- Bi4Sb2Te9, titanium replacing antimony in a sheet, 1/4 substitution: PBEsol cell length a 4.323 Å, lattice constant b 11.35 Å, thickness between the outermost atoms 7.515 Å, average nearest-neighbor distance at the 6-coordinate dopant site 2.826 Å, per-atom area change ΔA/A0 -0.252 %
- SnSi3 in P3m1: r²SCAN cell length a 4.025 Å, lattice constant c 6.687 Å